Computed values

[HSE06 hybrid DFT] BiO6Sr3 (R-3, #148): mean density of states in a window of roughly ±0.4 eV centred on E_F = 0.804 states/eV per atom
[r2SCAN meta-GGA] Au4AgIn (C2/m): mean density of states in a window of roughly ±0.4 eV centred on E_F = 0.283 states/eV per atom